Calculated properties

Within r2SCAN, Cs$_3$B$_{13}$H$_{16}$ (P23, #195) is found to have a highest frozen-ion linear electro-optic coefficient of 0.02 pm/V and a RI of 1.541. BiY$_3$O$_6$ (Cmc2$_1$, #36) was studied in r2SCAN, where its highest frozen-ion linear electro-optic coefficient equals 3.79 pm/V. Sn$_6$SiO$_8$ (F$\bar{4}$3m, #216) was studied in r2SCAN, where its highest frozen-ion linear electro-optic coefficient equals 1.76 pm/V and its RI equals 2.24. MoAl$_6$Sr$_4$O$_{16}$ (I$\bar{4}$m2, #119) was studied in r2SCAN, where its highest frozen-ion linear electro-optic coefficient equals 0.46 pm/V. Within r2SCAN, Sr3LaTa3O12 (R3m) is found to have a highest frozen-ion linear electro-optic coefficient of 0.37 pm/V. Ag$_4$SiS$_4$ (C2, #5) was studied in r2SCAN, where its highest frozen-ion linear electro-optic coefficient equals 5.62 pm/V. Within r²SCAN and r²SCAN+rVV10, ordered GeSe$_{0.25}$S$_{0.75}$ (Pm, #6) is found to have a highest frozen-ion linear electro-optic coefficient of 1.57 pm/V. Within r2SCAN, InAuMg$_2$S$_4$ (I$\bar{4}$2m, #121) is found to have a highest frozen-ion linear electro-optic coefficient of 0.17 pm/V. ordered Ba$_{0.5}$Sr$_{1.5}$CaMoO$_6$ (R3m, #160) was studied in r2SCAN, where its highest frozen-ion linear electro-optic coefficient equals 0.51 pm/V. Within r2SCAN, Ga$_2$SrO$_4$ (Ama2, #40) is found to have a highest frozen-ion linear electro-optic coefficient of 0.57 pm/V. Within r2SCAN, TaTiScO$_6$ (P4$_2$nm, #102) is found to have a highest frozen-ion linear electro-optic coefficient of 0.43 pm/V.